First-principles data

Within transition-state theory on r2SCAN+rVV10, the reaction Ga-O + H2S → Ga-SH + H-O of one molecule with one Ga-O bond in amorphous Ga2O3 (at one 1.91 Å bond picked for a low transition state, with the attacked Ga bonded to 5 O, and the leaving O to 3 Ga at angles of 120° and 121° to the bond) (remark: not checked against measurements; a learned potential made the glass; other bonds change too; the search is unsure in glasses with a metal; rough, as the saddle's unstable mode wasn't resolved; the attacked bond doesn't fully break; no tunnelling or back reaction) is found to have a log10 of the rate constant in s⁻¹ from the pre-reaction complex at 400 °C of 7.8, a log10 of the reaction rate per bond in s⁻¹ at 400 °C, in equilibrium with the gas at 1 bar of -0.6, a log10 of the rate constant in s⁻¹ from the pre-reaction complex at 900 °C of 9.8 and a log10 of the reaction rate per bond in s⁻¹ at 900 °C, in equilibrium with the gas at 1 bar of 1.6. A surface C atom (bonded to 3 C, and to O of the adsorbate; 0.1 Å above the adsorbate-free surface's top heavy atom) beside intact adsorbed acetic acid on clean diamond C(100)(2×1), symmetric-dimer reconstruction (at a coverage of 0.99/nm²) was studied in r2SCAN ΔSCF on r2SCAN+rVV10 geometries (remark: a lower magnetic state wasn't used; at best metastable, as a reacted form is lower), where its C 1s core-level binding energy (CLBE, from the surface's pre-adsorption vacuum level, aligned to one measured peak) equals 291.55 eV, its XPS chemical shift of C 1s from the substrate component equals 0.60 eV, its C 1s XPS shift due to initial-state effects, measured from the substrate's own peak equals 0.52 eV and its core-hole screening contribution to the C 1s BE shift relative to the substrate signal equals 0.08 eV.